MgWMoN4H2 in P3m1; r2SCAN+rVV10; total magnetic moment per atom: 0.00 μB/atom
RbScHf2Te6 in P-31m; r2SCAN+rVV10; total magnetic moment per atom: 0.00 μB/atom